Calculated properties

1. a single P adatom on Mg(0001): r2SCAN+rVV10 shortest distance to an Mg atom at the transition state of the lowest-barrier hop 2.46 Å, adatom height at the transition state of the easiest hop, relative to the clean surface's outermost atom 1.63 Å, absolute Hirshfeld spin moment of the adatom at the saddle point of the easiest hop 0.00 μ_B